t-phase ZrO2 (P42/nmc) with 3.12% Ba (cation-site basis) and 1.56% compensating O vacancies (O-site basis), clamped to the polar phase's (001) plane at +1% biaxial strain, in its own lowest orientation, one quasi-random Zr31BaO63 cell by r²SCAN+rVV10 (remark: this method missed its lab check; the tetragonal cell is distorted, and is tetragonal only on average; linear only in small fields) → orientationally averaged static dielectric constant, clamped cell 48.9, static εzz at fixed strain, z along the film normal and the fourfold axis normal to z 46.0, lowest principal clamped static permittivity ε^S 20.3, median principal value of the static relative permittivity tensor, constant strain 44.3, largest principal static dielectric constant at fixed strain 82.1
bare Cu(111) surface, reaction Hf(NO3)4 → HfN4O12* (with its ring open), 0.88 nm² cell by RPBE//r²SCAN+rVV10 (remark: not checked against measurements) → ΔEr for forming the adsorbed products from the non-interacting reactants, with the surface annealed -0.61 eV
isolated Sn⁰–Tl⁰ atom pair, lowest electronic state found by scalar-relativistic r²SCAN → HOMO eigenvalue at an interatomic distance of 0.4 Å -3.98 eV, HOMO eigenvalue at an interatomic distance of 0.45 Å -2.88 eV, HOMO eigenvalue at an interatomic distance of 0.5 Å -2.48 eV, HOMO eigenvalue at an interatomic distance of 0.6 Å -3.30 eV, HOMO eigenvalue at an interatomic distance of 0.7 Å -2.48 eV, HOMO eigenvalue at an interatomic distance of 0.8 Å -1.57 eV
hydrogenated amorphous silicon nitride (SiN:H) with 20% H (modelled as Si44N62H26), reaction Si-N + H2 → Si-H + H-N of one molecule with one Si-N bond, at one 1.88 Å bond picked for a low transition state, with the attacked Si bonded to 4 N, and the leaving N to 3 Si at angles of 119° and 129° to the bond by PBE0-D3(BJ) on r²SCAN+rVV10 geometries (remark: barely checked against measurements; the glass is a bond-switching model; probably about 0.2 eV too low, to judge by coupled cluster on molecules) → reaction barrier measured from the molecule's most stable state beside the bond 0.92 eV
bare W(110) surface, reaction [C6H5N]H* + HfCp2Me2 → [C6H5N]Hf(C5H5)2Me* + CH4 (HfCp2Me2 = bis(cyclopentadienyl)dimethylhafnium) at a full inhibitor layer of aniline (bound by aniline → C6H6N* + ½ H2; 2.0 per nm²), 1.48 nm² cell, gas at 10 Pa by transition-state theory on r²SCAN+rVV10 (remark: not checked against measurements; with estimated vibrations) → Arrhenius parameter Ea for the rate constant from the adsorbed state at 250 °C 0.65 eV, log10 A (s⁻¹), reaction from the adsorbed state, 250 °C 10.0, base-10 logarithm of the unimolecular rate constant from the adsorbed state in s⁻¹ at 250 °C 3.7, base-10 logarithm of the reverse rate coefficient in s⁻¹ at 250 °C -5.9, log10 of the probability of reaction per gas-surface collision at 250 °C -5.6
amorphous phase of Al3O3N, one H2 molecule, at one cell's bottleneck, in a ring of 5 Al, 1 N and 4 O atoms, centred 1.59 Å from the nearest atom of the undisturbed glass, closest contact H to O 1.40 Å by rev-vdW-DF2 on r²SCAN+rVV10 geometries (remark: not checked against measurements; a learned potential made the glass; for the intact gas, which may also react with the glass) → overall permeation barrier along the optimal minimum-energy path (MEP) through the glass, referenced to the isolated gas species 1.94 eV, diffusion activation energy ED (maximum along the most favourable pathway through the glass, measured from the most stable site) 1.83 eV
gaseous WO, name: tungsten monoxide by ωB97M-V//ωB97X-D3(BJ) (remark: not checked against measurements; includes a large, rough spin-orbit shift; a ground state's spin is unsure) → VEA 0.90 eV, AEA 0.99 eV
the gas-phase dissociative electron attachment e⁻ + CuCp(OH) → CuCp + OH⁻ by B2GP-PLYP-D3(BJ)//ωB97X-D3(BJ) (remark: not checked against measurements; the double hybrid and the other functionals disagree) → thermodynamic threshold (T = 0 K) 0.43 eV
transition state in the aqueous cleavage of the Sc-O bond of Sc(OH)2(H2O)-OSc(OH)2(H2O) (a cluster model of Sc2O3) by acid hydrolysis with H3O⁺, 3 further explicit waters, etchant at 1 mol/L, hydrolysis; at this point: Sc-O breaks by ωB97M-V/SMD//B3LYP-D4 → Sc-O Wiberg bond order (bond to the leaving group) 0.08, intrinsic atomic orbital partial charge on the central scandium atom 1.41 e, leaving O atom charge (IAO) -0.86 e
ordered Hf0.5Zr0.5O2 (Pc), point defect H_i, polar orthorhombic phase, Hf and Zr in alternate (001) planes, charge +1 by r2SCAN (remark: such values missed their lab check, which had only other elements; the frozen core may make Hf's shifts 10 to 20% too large) → initial-state Hf 4f core-level binding energy shift relative to the pristine crystal for an atom 2.5 Å from the defect center 0.23 eV, initial-state Hf 4f core-level binding energy shift relative to the pristine crystal for an atom 2.7 Å from the defect center 0.20 eV, average change in hafnium 4f binding energy from its perfect-crystal value for 2 atoms 2.8 Å from the defect center (initial-state approximation) 0.14 eV
amorphous In-Ga-Zn oxide (In:Ga:Zn = 1:3:2), O atom (bonded to 1 In, 1 Ga and 2 Zn; 2.63 Å from the defect) at interstitial H (charge -1; as H on metal; nearest metals Zn at 1.7 Å, Zn at 1.7 Å, Zn at 2.4 Å, Zn at 3.1 Å and In at 3.1 Å) by r2SCAN (remark: such values missed their lab check; a learned potential made the glass; usually not the lowest form at this charge) → ¹⁷O quadrupolar coupling constant C_Q 1.51 MHz, quadrupolar asymmetry parameter ηQ 0.78
the reaction Ti(NH)Br2* + H* → Ti(NH)Br* + HBr* on N/Ti-terminated TiN(100) by harmonic transition-state theory on rev-vdW-DF2 (remark: this method missed its lab check on barriers; freeing the products takes more than this barrier; only an estimate, as no saddle converged; a reactant or product has no intact minimum) → log10 k_fwd (s⁻¹ per site, unit coverages) at 200 °C -11.2, log10 k_fwd (s⁻¹ per site, unit coverages) at 300 °C -7.0, log10 k_fwd (s⁻¹ per site, unit coverages) at 400 °C -3.9
wurtzite GaN co-doped with Mg (33.3% of cation sites) and Nb (16.7% of cation sites), stress-free, one quasi-random Ga24Mg16Nb8N48 cell, uniform polarization reversal through the layered hexagonal structure by r²SCAN+rVV10 → mean anion displacement relative to the cations 1.176 angstrom, average dynamical charge per anion along the switching path -3.06 e
SiI2 on the silicon-terminated (021) surface of C49-phase TiSi2 (lattice parameters a < c < b) by RPBE//rev-vdW-DF2 (remark: the same calculation in rev-vdW-DF2 missed its lab check; an adsorbate has partly split; some starts fell apart, so it may be short-lived) → adsorption energy (negative values indicate binding) -1.30 eV, reaction energy to form it from the gases HI, SiH4 and H2 -1.33 eV
amorphous indium-zinc oxide (1:1 In:Zn), Zn atom (bonded to 4 O at 1.95 to 2.01 Å), defect-free, quenched sample 2 by r2SCAN (remark: such values missed their lab check; a learned potential made the glass) → ⁶⁷Zn quadrupolar coupling constant C_Q 33.5 MHz, quadrupolar asymmetry parameter ηQ 0.30
m-zirconium oxide, F_i-Si_Zr pair, charge -1 by r2SCAN (remark: such values missed their lab check) → initial-state O 1s core-level binding energy shift relative to the pristine crystal for an atom 4.4 Å from the defect center -0.44 eV
hydroxyl-terminated anatase-phase TiO2(001) carrying 4.7 singly coordinated OH groups per nm², after 4.7 OH groups per nm² were each replaced by one Cl, 1.28 nm² cell by rev-vdW-DF2//r²SCAN+rVV10 → vacuum-level shift ΔE_vac from the unmodified surface, with the slab-interior potential as reference 0.73 eV
antiparallel bilayer HfS2 halfway between the AbC AcB and AbC BaC stackings, under a vertical pressure of 4 GPa, sites lettered from the bottom, anions in capitals by optB86b-vdW (remark: not checked against measurements; sensitive to the choice of valence shells) → energy (enthalpy) measured from the AbC AcB registry 33.00 meV per unit cell, vertical separation between the closest atomic planes of neighboring layers 2.741 angstrom
GaAs (gallium(III) arsenide), point defect H_As, charge +2, H relaxed off the site, no free-carrier scattering by PBEsol (partly with r²SCAN force constants) + T-matrix and Boltzmann transport (remark: the same calculation in r2SCAN missed its lab check on dopants that give free carriers; the defect's scattering is probably a little low; rough, as an atom is too loosely held to be harmonic) → critical defect density nc for a 10% loss of lattice thermal conductivity (LTC) at 300 K 1.4e+18 cm⁻³, critical defect density nc for a 50% loss of lattice thermal conductivity (LTC) at 300 K 2.6e+19 cm⁻³
a-In–Ga–Zn–O with cation ratio In:Ga:Zn = 2:2:1, O atom (bonded to 1 In and 2 Ga; 2.16 Å from the defect) at interstitial H (charge -1; as a hydroxyl; nearest metals Ga at 2.4 Å, In at 2.6 Å, In at 2.7 Å, In at 3.2 Å and In at 3.2 Å) by LAK on r²SCAN geometries (remark: such values missed their lab check; a learned potential made the glass; metals trap two of the electrons, and in HSE06 such forms are almost never as stable as charge +1; includes a lasting rearrangement of the glass) → ¹⁷O quadrupolar coupling constant C_Q 4.07 MHz
amorphous In-Ga-Zn oxide (In:Ga:Zn = 4:1:1), O atom (bonded to 3 In and 1 Zn; 3.55 Å from the defect) at interstitial H (charge -1; as a hydroxyl; nearest metals In at 2.6 Å, In at 2.6 Å, Zn at 2.7 Å, In at 2.8 Å and In at 2.8 Å) by LAK on r²SCAN geometries (remark: such values missed their lab check; a learned potential made the glass; metals trap two of the electrons, and in HSE06 such forms are almost never as stable as charge +1) → ¹⁷O quadrupolar coupling constant C_Q -2.69 MHz
atomic Cl adsorbed on AlN(10-10), with one NH2 on each top Al and one H on each top N, coverage 1.08 per nm² by r²SCAN+rVV10 → Bader net charge on the adsorbed molecule or its fragments -0.79 e, change in vacuum level on adsorption 0.88 eV, modulus of the adsorbate's Hirshfeld-projected spin magnetic moment 0.00 μ_B
a-In–Ga–Zn–O with cation ratio In:Ga:Zn = 1:2:1, O atom (neighbours Ga at 1.89 Å (which has 4 O), Ga at 1.92 Å (3 O), Ga at 1.98 Å (5 O); 2.08 Å from the defect) at an O vacancy holding one H (charge -1; as H on metal; the missing O was bonded to 3 Ga; nearest metals Ga at 1.4 Å, Zn at 2.0 Å, Ga at 2.3 Å, Zn at 3.0 Å and Ga at 3.2 Å) by r2SCAN (remark: such values missed their lab check; a learned potential made the glass; metals trap two of the electrons, and in HSE06 such forms are almost never as stable as charge +1) → ¹⁷O quadrupolar coupling constant C_Q 5.38 MHz, quadrupolar asymmetry parameter ηQ 0.52
a-In–Ga–Zn–O with cation ratio In:Ga:Zn = 2:1:1, O atom (neighbours In at 2.13 Å (which has 5 O), In at 2.16 Å (5 O), Ga at 2.20 Å (5 O), In at 2.33 Å (5 O); 2.44 Å from the defect) at an O vacancy (charge +2; the missing O was bonded to 4 In; nearest metals In at 2.1 Å, In at 2.5 Å, In at 2.6 Å, In at 2.7 Å and Zn at 3.6 Å) by r2SCAN (remark: such values missed their lab check; a learned potential made the glass) → ¹⁷O quadrupolar coupling constant C_Q 3.69 MHz, quadrupolar asymmetry parameter ηQ 0.69
process TaF5(g) + e⁻ → TaF4(g) + F⁺(g) + 2e⁻ by r²SCAN-D4//ωB97X-D3(BJ) (remark: not checked against measurements) → thermodynamic threshold (T = 0 K) 23.62 eV
HfBr4 on beta-Si3N4 (0001) having 6.0 NH2/nm² plus 6.0 NH/nm², coverage 0.67 per nm², intact by r²SCAN+rVV10 → Bader net charge on the adsorbed molecule or its fragments -0.14 e, change in vacuum level on adsorption 1.43 eV
zinc-blende ZnSe (F-43m), interstitial C by r²SCAN with HSE06 band edges (remark: a lower state may be missing; the host's gap may be too narrow) → transition level ε(+2/+1) measured from the VBM 0.31 eV, transition level ε(+2/+1) measured down from the CBM 2.11 eV, transition level ε(+1/0) measured from the VBM 0.94 eV, transition level ε(+1/0) measured down from the CBM 1.48 eV, transition level ε(0/-1) measured from the VBM 1.93 eV, transition level ε(0/-1) measured down from the CBM 0.49 eV
gas-phase dipolar dissociation e⁻ + LiH → Li⁺ + H⁻ + e⁻ by B2GP-PLYP-D3(BJ)//ωB97X-D3(BJ) (remark: not checked against measurements) → thermodynamic threshold (T = 0 K) 7.21 eV
amorphous SiO2 with 4.1 Si-CH3 per nm², reaction aniline → NHPh* + H* (by N-H scission, opening one of the surface's Si-O bonds), 1.45 nm² cell by r²SCAN+rVV10 (remark: one patch of a glass that a learned potential made; the saddle covers only part of the step; the slab may have a lower form) → Bader partial charge on the reacting Si atom in the transition-state structure 3.32 e, Bader partial charge on the reacting O atom in the transition-state structure -1.56 e, Bader partial charge on the reacting N atom in the transition-state structure -1.48 e, Bader partial charge on the reacting H atom in the transition-state structure 0.61 e
the gas-phase reaction Rh(allyl)(chd) → Rh(allyl) + chd, chd: 1,3-cyclohexadiene by a collision-limit estimate on ωB97M-V//PBE0-D3(BJ) (remark: not checked against measurements) → upper bound on log10(k∞/s⁻¹) at 200 °C -5.6, upper bound on log10(k∞/s⁻¹) at 300 °C -1.2, upper bound on log10(k∞/s⁻¹) at 400 °C 1.8
gas-phase reaction Ti(OiPr)4 + H2O → Ti(OH)(OiPr)3 + iPrOH by transition-state theory on PBE0-D3(BJ) (remark: not checked against measurements; the saddle lies below the separated products; the barrier from the reactants' complex may be much higher) → base-10 logarithm of the per-molecule reaction rate in s⁻¹ at 200 °C and p(co-reactant) = 100 Pa 0.4, base-10 logarithm of the per-molecule reaction rate in s⁻¹ at 300 °C and p(co-reactant) = 100 Pa 0.8, base-10 logarithm of the per-molecule reaction rate in s⁻¹ at 400 °C and p(co-reactant) = 100 Pa 1.0
Nb on Mo's site beside N on S's site in free-standing monolayer 2H-MoS2 by rev-vdW-DF2 (remark: not checked against measurements) → formation energy when neutral (from bcc Nb, N2 gas, bcc Mo and α-S) 1.14 eV